DFT results

SiO<sub>2</sub> (amorphous, dried, strained and exposed Si, free OH: 1.4/nm²), C atom (in C7H6O; bonded to H and 2 C; one of 5 alike) of reacted benzaldehyde (inserted into a surface Si-O bond), adsorbed at a surface density of 0.69 × 10¹⁴ per cm²
functional: PBEsol ΔSCF on r2SCAN+rVV10 geometries
remark: not checked against measurements; one small patch, and a learned potential made the glass; the surface is metastable, as it has a lower form; other products may be lower
core-level C 1s binding-energy shift (relative to C bonded to H and 2 C in gaseous benzaldehyde, 1.39 and 1.39 Å from its heavy neighbours): -1.02 eV

Pca2₁ HfO<sub>2</sub> with 3.12% Ca on cation sites, compensated by vacancies on 1.56% of O sites, coherent with the (111) plane of the polar phase at +1% biaxial strain, in its own most stable orientation, one SQS supercell (Hf<sub>31</sub>CaO<sub>63</sub>)
functional: r2SCAN+rVV10
remark: not checked against measurements
minimum pseudocubic lattice parameter: 5.044 angstrom
intermediate-length cell edge in the pseudocubic setting: 5.079 angstrom
longest pseudocubic lattice parameter: 5.258 angstrom

cubic niobium carbide (space group No. 225), Co diffusing by the vacancy mechanism, substitutional on the C site, paired with V_C
functional: DFT (r2SCAN)
Q<sub>B</sub>(Co, TS) from Bader charge analysis: -0.93 e
transition-state cobalt magnetic moment: 0.0 μB
relaxation volume at the saddle point: 11.1 Å³
closest Co-C contact in the saddle-point configuration: 1.96 angstrom
closest Co-Nb contact in the saddle-point configuration: 2.30 angstrom

180°-twisted SnS<sub>2</sub> bilayer with AbC CbA stacking, compressed along the stacking direction at 2 GPa, stacking written bottom first, anions in caps
functional: HSE06-D3(BJ) on r2SCAN+rVV10 geometries
remark: not checked against measurements; sensitive to the layer spacing, which this method didn't relax
total energy (enthalpy) minus that of the AbC AcB stacking: 212.51 meV per unit cell

gas-phase dissociative ionization e⁻ + GaPhCl2 → GaCl2⁺ + Ph + 2 e⁻
functional: PBE0-D3(BJ)//ωB97X-D3(BJ)
remark: not checked against measurements
0 K thermochemical threshold energy: 11.73 eV

amorphous multicomponent oxide with In, Ga and Zn cations in a mole ratio of 2:3:1, O atom (bonded to 2 Ga and 1 Zn; 3.98 Å from the defect) at interstitial H (charge +1; as a hydroxyl; nearest metals Ga at 2.6 Å, Zn at 2.6 Å, Ga at 2.6 Å, Ga at 2.9 Å and Ga at 3.3 Å)
functional: DFT (r2SCAN)
remark: not checked against measurements; a learned potential made the glass; without the cell's charged background, about 0.2 eV higher per unit of positive charge; with the core hole its sign may differ
initial-state O 1s core-level binding energy shift relative to the O average in the defect-free film: 0.07 eV
O 1s BE shift (initial state only, same atom, defective minus pristine): 0.30 eV

amorphous Si<sub>3</sub>N<sub>4</sub> with surface densities of 4.3 NH<sub>2</sub> and 4.3 NH per nm², reaction Mo(CO)6 → Mo(CO)5* + CO at a full inhibitor layer of butanal (bound by butanal → C4H8O*; 0.9 per nm²), 1.16 nm² supercell, gas pressure 10 Pa
functional: transition-state theory on optB88-vdW//r2SCAN+rVV10
remark: not checked against measurements; its edge-sharing tetrahedra may be unusually reactive; one patch of a glass that a learned potential made; the slab has a lower form; with estimated vibrations
Arrhenius activation energy of the reaction from the adsorbed state at 250 °C: 1.08 eV
log10 of the rate constant from the adsorbed state in s⁻¹ at 250 °C: 1.8
log10 of the backward rate constant (s⁻¹) at 250 °C: 6.1
log10 of the probability of reaction per gas-surface collision at 250 °C: -8.5

a-Zr<sub>2</sub>Al<sub>2</sub>O<sub>7</sub>, reaction Al-O + NH3 → Al-NH2 + H-O of one molecule with one Al-O bond, at one 1.83 Å bond picked for a low transition state, with the attacked Al bonded to 5 O, and the leaving O to 2 Al and 1 Zr at angles of 111° and 127° to the bond, in the product
functional: r2SCAN+rVV10
remark: a learned potential made the glass; other bonds change too; the attacked bond doesn't fully break
distance between the attacked Al and the leaving O: 2.00 angstrom
distance of the molecule's nitrogen atom from the attacked aluminum atom: 2.10 angstrom
N–H distance (N from the molecule, H the transferred atom): 3.60 angstrom
d(O_leaving–H_transferred): 0.98 angstrom

SiO2 on Si0.75Ge0.25(110) strained to Si, Si atom (bonded to 4 O at 1.57 to 1.74 Å; 2.4 Å from the defect's centre; 2.2 Å into the amorphous SiO2 from the interface) at interstitial H (charge +1; 3.0 Å into the amorphous SiO2 from the interface) in a stack
functional: hybrid DFT (HSE06)
remark: one small model of the interface
IAO atomic charge of silicon in the electronic ground state: 1.83 e

hexagonal ruthenium (space group No. 194), ledge along [-12-10] on the (10-10)-oriented surface, (20-21) vicinal slab, no reconstruction, step height 1 layer, terrace width 8.5 Å, short first interlayer spacing on the terrace, lowest-energy step-edge termination (PBEsol), minimum coordination number 8 at Ru
functional: RPBE on rescaled PBEsol geometries
remark: the same calculation in r2SCAN+rVV10 missed its lab check
formation energy per step-edge period: 224 meV
step formation energy β per unit length: 82.1 meV/Å

low-density amorphous InGaZnO<sub>4</sub> (4.75 g/cm³), Ga atom (bonded to 4 O; 3.42 Å from the defect) at an O vacancy (charge +2; the missing O was bonded to 1 In, 1 Ga and 1 Zn; nearest metals Ga at 2.1 Å, In at 2.5 Å, Zn at 2.5 Å, In at 3.3 Å and Ga at 3.4 Å)
functional: DFT (r2SCAN)
remark: such values missed their lab check; a learned potential made the glass
⁷¹Ga NMR quadrupolar coupling parameter C_Q: -12.0 MHz
electric-field-gradient (EFG) asymmetry η: 0.73

amorphous In-Ga-Zn oxide (In:Ga:Zn = 2:1:1), Zn atom (bonded to 4 O; 2.69 Å from the defect) at interstitial H (charge -1; as H on metal; nearest metals Ga at 1.8 Å, In at 2.1 Å, Zn at 2.6 Å, Zn at 2.7 Å and In at 3.0 Å)
functional: LAK on r2SCAN geometries
remark: such values missed their lab check; a learned potential made the glass; usually not the lowest form at this charge
zinc-67 quadrupolar coupling C_Q: -21.1 MHz

gaseous H2SO4, name: sulfuric acid
functional: ωB97X-D3(BJ)
shortest S–O bond: 1.417 angstrom
largest bond distance r(S–O): 1.583 angstrom
O-H bond distance: 0.968 angstrom

gas-phase dissociation C2F5CH=CH2⁻ (much stretched) → C2F5 + C2H3⁻, parent molecule: 3,3,4,4,4-pentafluoro-1-butene
functional: ωB97M-V//ωB97X-D3(BJ)
remark: not checked against measurements; the ion is at best metastable; a dipole-bound anion wouldn't show in this basis
ΔE of dissociation at 0 K: 3.69 eV

an isolated pair of neutral H and B atoms, lowest electronic state found, the interaction energy over the bare nuclei's repulsion
functional: scalar-relativistic r2SCAN
remark: not checked against measurements
screening function φ(0.6 Å): 0.0937
screening function φ(0.7 Å): 0.0448
screening function φ(0.8 Å): 0.00843
screening function φ(0.9 Å): -0.0179
screening function φ(1 Å): -0.0365

(110) surface of molybdenum with a 2×1 superstructure of oxygen in threefold hollows at half-monolayer coverage, C atom (in CO; bonded to O, and to 2 Mo of the surface) of reacted Mo(CO)6 (split into C5MoO5 (on Mo and O) and CO (on Mo)), adsorbed at a surface density of 0.89 × 10¹⁴ per cm²
functional: PBEsol ΔSCF on r2SCAN+rVV10 geometries
remark: its lab check passed, but had no case like this; other products may be lower
C 1s core-electron binding energy (CEBE) from E<sub>F</sub> on a scale anchored to one measured line: 285.32 eV

bare Si(100) slab with p(2×2) dimer buckling, Cl atom (bonded to In) of intact adsorbed InCl3, adsorbed at a surface density of 0.85 × 10¹⁴ per cm²
functional: PBEsol ΔSCF on r2SCAN+rVV10 geometries
remark: its lab check passed, but had no case like this; partly dissociated, with a bond stretched by over 18%; at best metastable, as a reacted form is lower; a charge-transfer final state, so the main line may lie higher
Cl 2p3/2 core-level binding energy (CLBE, from the surface's pre-adsorption vacuum level, aligned to one measured peak): 202.85 eV

amorphous In-Ga-Zn oxide (In:Ga:Zn = 5:1:3), O atom (bonded to 1 In and 3 Zn; 3.41 Å from the defect) at an O vacancy (charge 0; the missing O was bonded to 1 Ga and 2 Zn; nearest metals Ga at 1.6 Å, Zn at 1.7 Å, Zn at 1.7 Å, Zn at 3.0 Å and Zn at 3.2 Å)
functional: DFT (r2SCAN)
remark: not checked against measurements; a learned potential made the glass; with the core hole its sign may differ
initial-state O 1s core-level binding energy shift relative to the O average in the defect-free film: -0.24 eV
O 1s BE shift (initial state only, same atom, defective minus pristine): -0.07 eV

monoclinic hafnium oxide (space group No. 14), Fe<sub>Hf</sub>, charge +1, spin 5/2, about C1 symmetry, nucleus: Fe with 6 O at 1.80 to 2.21 Å, part of the defect and with the most spin
functional: DD-PBE0 on HSE06 geometries
remark: transition-metal guests' couplings missed their lab check; the orbital term is left out, and may be large
⁵⁷Fe Fermi contact coupling: -11.2 MHz
b(⁵⁷Fe) in A∥ = a + 2b: 2.49 MHz

formation of [Ga(CH<sub>4</sub>N<sub>2</sub>S)(H<sub>2</sub>O)<sub>5</sub>]³⁺ from [Ga(H<sub>2</sub>O)<sub>6</sub>]³⁺ and CH<sub>4</sub>N<sub>2</sub>S in water with loss of H<sub>2</sub>O, ligand, in any protonation state: thiourea
functional: ωB97M-V/SMD//B3LYP-D4 with 12 explicit outer waters plus a DLPNO-CCSD(T) correction found without them
remark: the same calculation in ωB97M-V/SMD missed its lab check; the method's mean absolute error on like measurements is 2.3 log units; a structure keeps a stray imaginary mode
log10 of the association constant at 25 °C: -2.2

oxygen-for-sulfur substitution paired with a neighbouring sulfur vacancy within the same sulfur sublayer of free-standing 1L 2H-MoS<sub>2</sub>
functional: hybrid DFT (HSE06)
q at E<sub>F</sub> = E<sub>VBM</sub> + E<sub>g</sub>/2: 0.00 e
maximum stable charge state: 0.00 e
most negative stable charge state: -1 e

gaseous In(NMe2), name: (dimethylamido)indium
functional: ωB97X-D3(BJ)
zero-point vibrational energy: 2.200 eV

the gas-phase dissociative ionization e⁻ + MoClBr4 → MoBr4⁺ + Cl + 2 e⁻
functional: PBE0-D3(BJ)//ωB97X-D3(BJ)
remark: not checked against measurements
0 K thermochemical threshold energy: 10.25 eV

wurtzite AlN (space group P63mc), W on Al's site, charge +3, no free-carrier scattering, 1e20 defects/cm³
functional: HSE06 (partly with r2SCAN force constants) + T-matrix and Boltzmann transport
remark: the same calculation in r2SCAN missed its lab check on dopants that give free carriers; the defect's scattering is probably a little low
mean phonon scattering rate at 2 THz due solely to defect-induced IFC changes: 0.44 ns⁻¹
mean phonon scattering rate at 3 THz due solely to defect-induced IFC changes: 2.2 ns⁻¹
mean phonon scattering rate at 4 THz due solely to defect-induced IFC changes: 6.8 ns⁻¹
mean phonon scattering rate at 6 THz due solely to defect-induced IFC changes: 35 ns⁻¹
mean phonon scattering rate at 8 THz due solely to defect-induced IFC changes: 110 ns⁻¹
mean phonon scattering rate at 12 THz due solely to defect-induced IFC changes: 150 ns⁻¹

V_O near the a-Al<sub>2</sub>O<sub>3</sub>/a-InGa<sub>3</sub>Zn<sub>2</sub>O<sub>8</sub> interface, distance from interface 1 into the amorphous InGa<sub>3</sub>Zn<sub>2</sub>O<sub>8</sub>: 1.1 Å
functional: TASK
remark: one site in one model; one charge is only metastable; the glass itself may hold the carrier; a lower structure may be missing; the same calculation in HSE06 missed its lab check
(+2/0) charge transition level above the a-InGa<sub>3</sub>Zn<sub>2</sub>O<sub>8</sub> VBM: 2.79 eV

hydroxylated m-ZrO<sub>2</sub>(-111) with 4.5 bridging OH/nm², reaction O-H* + HfCp2Cl2 → O-Hf(C5H5)Cl2* + CpH (HfCp2Cl2 = dichlorobis(cyclopentadienyl)hafnium), simulation cell cross-section 1.33 nm²
functional: r2SCAN+rVV10
remark: not checked against measurements; other bonds change too; the gaseous product is hardly bound there
energy of the adsorbed products relative to the separated reactants: -0.89 eV

rhombohedral PZT 50/50 (space group No. 160), Cr<sub>i</sub>
functional: DFT (r2SCAN)
remark: a lower state may be missing
local magnetic moment on the Cr atom in charge state +4, within its PAW sphere: 1.76 μB
local magnetic moment on the Cr atom in charge state +3, within its PAW sphere: 2.57 μB
local magnetic moment on the Cr atom in charge state +2, within its PAW sphere: 3.02 μB

aqueous cleavage of the Si-O bond of Si(CH3)(OH)2-OSiH3 (a cluster model of a low-k organosilicate) by HF with acetic acid, associative route in 1 M pre-associated etchant with 3 extra explicit solvent waters
functional: LC-ωPBE-D3(BJ)/SMD//B3LYP-D4
remark: this method missed its lab check
ΔG<sub>RC</sub> relative to isolated reactants (T = 25 °C): 15.5 kJ mol⁻¹
relative Gibbs energy of TS1 (Si-F formation, 25 °C, separated reactants taken as zero): 61.4 kJ mol⁻¹
Gibbs free energy of the first intermediate (adduct) relative to the separated reactants at 25 °C: 53.1 kJ mol⁻¹
relative Gibbs energy of the adduct INT2 (25 °C, separated reactants as zero): 33.4 kJ mol⁻¹
Gibbs free energy of the third transition state (Si–O cleavage with 2 H transfers) relative to the separated reactants at 25 °C: 53.2 kJ mol⁻¹
Gibbs free energy of the product complex relative to the separated reactants at 25 °C: 11.2 kJ mol⁻¹

hydrogenated amorphous silicon carbonitride (SiCN:H) with 39% H (modelled as Si36N22C28H54), reaction Si-N + HF → Si-F + H-N of one molecule with one Si-N bond, at one 1.77 Å bond picked for a low transition state, with the attacked Si bonded to 1 H and 3 N, and the leaving N to 1 H and 2 Si at angles of 114° and 126° to the bond
functional: PBE0-D3(BJ) on r2SCAN+rVV10 geometries
remark: the same calculation in r2SCAN+rVV10 missed its lab check on reaction energies; the glass is a bond-switching model
E(product) − E(empty glass) − E(free molecule): -1.04 eV

gas-phase dissociation SiH3(NsBu2) → SiH2(NsBu2) + H
functional: B2GP-PLYP-D3(BJ)//ωB97X-D3(BJ)
remark: not checked against measurements
BDE at 0 K: 3.68 eV

amorphous Ga2O3, Ga atom (bonded to 5 O; 3.95 Å from the defect) at interstitial H (charge -1; as a hydroxyl; nearest metals Ga at 2.4 Å, Ga at 2.7 Å, Ga at 2.8 Å, Ga at 2.9 Å and Ga at 3.1 Å)
functional: LAK on r2SCAN geometries
remark: such values missed their lab check; a learned potential made the glass; metals trap two of the electrons, and in HSE06 such forms are almost never as stable as charge +1
⁷¹Ga NMR quadrupolar coupling parameter C_Q: -16.9 MHz

amorphous MoO3 with 4.1 OH per nm² (a model of molybdenum's native oxide), bis(dimethylamino)dimethylsilane adsorbed, 1.46 nm² cell
functional: r2SCAN+rVV10
remark: not checked against measurements; an electron probably moves on adsorption; one patch of a glass that a learned potential made; the adsorbed molecule is an ion
molecular adsorption energy (negative if bound): -1.08 eV